DFT results

Compound & Space group & System & Functional & Remark & Calculated VBM–CBM gap [eV] & observed \\
\hline
orthorhombic La2STe2 & Cmc21 & (100) surface plane, 9.0 Å slab & hybrid DFT (HSE06) & - & 1.84 & - \\
monoclinic Zr2TiC2 & C2/m & (010) surface plane, 9.3 Å slab & r²SCAN+SOC & - & 0.00 & - \\
CoRh2Te4 & - & slab model of the (001) surface, approximately 12 Å thick, indexed in the ordered unit cell, with Se on the outermost Te sites & hybrid DFT (HSE06) & - & 0.00 & - \\
BiSO3F & P21/m & - & HSEsol+SOC & - & 3.25 & - \\
tetragonal Mg2Hf2CuAgZn2 & P-4m2 & - & DFT (PBEsol) & - & 0.00 & - \\
monoclinic WTiSiGe3 & C2 & (100) surface plane, 6.3 Å slab & hybrid DFT (HSE06) & - & 0.00 & - \\
AgCu6 & Immm & (100) surface, 3.9 Å film & HISS & - & 0.00 & - \\
cubic TiNbMnRu & F-43m & - & hybrid DFT (HSE06) & - & 0.00 & - \\
AlAs & - & (110) surface plane, 4.0 Å slab & TPSS & - & 2.08 & bulk AlAs (F-43m): band gap = 2.2 eV (0 K) \\
monoclinic ordered Mg0.75Zn0.25Se0.75Te0.25 & Pm & - & SCAN+rVV10 & - & 2.48 & - \\
Y2TeSe & P4mm & - & hybrid DFT (HSE06) & - & 0.00 & - \\
Li2ZrF6 & P-31m & (11-20) surface, 10.0 Å film & HISS & - & 9.20 & - \\
Nb4SiBi2 & - & (100) film, about 10 Å thick (on the ordered crystal's own axes), with Ti for the outermost Nb & HSE03 & - & 0.00 & - \\
MoAlSb & - & slab model of the (100) surface, thickness ≈ 9 Å, Tl substituted for the outermost Al & hybrid DFT (HSE06) & - & 0.00 & - \\
tetragonal ordered Sr2InAu3Sn0.5Ge3.5 & I-42m & - & DFT (PBEsol) & - & 0.00 & - \\
La3Au2As4 & - & slab model of the (010) surface, approximately 8 Å thick, indexed in the ordered unit cell, with Bi on the outermost As sites & HSE12+SOC & - & 0.00 & - \\
cubic Ba2TiSnO6 & Fm-3m & - & DD-RSH-CAM & doubtful: the step to a band edge, which was taken from another method's bands, may not hold here & 6.15 & - \\
monoclinic ReOF2 & C2/m & - & DFT (LDA) & - & 0.00 & - \\
monoclinic Rh4CoNi5 & C2/m & (100) surface plane, 12.8 Å slab & hybrid DFT (HSE06) & - & 0.00 & - \\
TiCu2Al & P63/mmc & - & hybrid DFT (HSE06) & - & 0.00 & - \\
rhombohedral Li4SrAs2 & R-3m & (11-20) surface plane, 8.7 Å slab & hybrid DFT (HSE06) & - & 1.70 & - \\
monoclinic Y2SnTe4 & C2/m & (001) surface plane, 20.3 Å slab & HSE12s+SOC & - & 0.90 & - \\
triclinic Mg2Ta2O7 & P-1 & (010) surface plane, 10.3 Å slab & hybrid DFT (HSE06) & - & 5.75 & - \\
monoclinic Ba2SiSe4 & P21/m & - & DFT (r2SCAN) & - & 2.85 & - \\
triclinic SrMgHfZrSb4 & P-1 & - & hybrid DFT (HSE06) & - & 0.00 & - \\
triclinic SbP & P-1 & isolated sheet, 4-layer & HISS+SOC & - & 0.00 & - \\
InGa4P4As & R3m & (11-20) surface, 5.9 Å film & hybrid DFT (HSE06) & - & 1.08 & - \\
monoclinic BiTeS & C2/m & (001) surface plane, 5.6 Å slab & hybrid DFT (HSE06) & - & 1.50 & - \\
YbCuSb2 & - & slab model of the (100) surface, thickness ≈ 13 Å, Lu substituted for the outermost Yb & MS-B86bl & 4f levels left out & 0.00 & - \\
orthorhombic TiNiAl2 & Cmcm & (001) surface plane, 15.6 Å slab & hybrid DFT (HSE06) & - & 0.00 & - \\
tetragonal AgCd2AlSe4 & I-42m & - & HISS & - & 2.23 & - \\
tetragonal Gd2CoAl4Ge2 & I4/mmm & (001) surface plane, 9.7 Å slab & hybrid DFT (HSE06) & - & 0.00 & - \\